Calculated properties

HSE06 run on wurtzite CdS [P63mc] finished: calculated least direct gap = 2.18 eV, calculated band gap with spin-orbit coupling = 2.16 eV, density = 4.70 g/cm³, energy above competing phases = -432 meV/atom [lab value: band gap 2.4 eV (bulk), band gap 2.41 eV (wurtzite, 300 K), density 4819 kg/m³, or 4.819 g/cm³ (hexagonal, single crystal, 298 K)]
r2SCAN+rVV10 run on Cd3Te2Se [Cc] finished: calculated least direct gap = 1.05 eV
HSE06 run on Y₂FeCrO₆ [P2₁/c] finished: calculated least direct gap = 3.53 eV
HSE06 run on Cu₂ZnSiTeSe₃ [Cm] finished: calculated least direct gap = 1.38 eV, calculated band gap with spin-orbit coupling = 1.30 eV
HSE06 run on LaBiO₄ [C2/c] finished: calculated least direct gap = 2.73 eV, density = 7.74 g/cm³, energy above competing phases = 36 meV/atom
r2SCAN+U run on AlMoO₄ [Cmmm] finished: calculated least direct gap = 1.74 eV, calculated band gap with spin-orbit coupling = 1.66 eV
HSE06 run on BaLa2PdO5 [P4/mbm] finished: calculated least direct gap = 4.33 eV
HSE06 run on MgHgCd₂S₄ [I-42m] finished: calculated least direct gap = 2.21 eV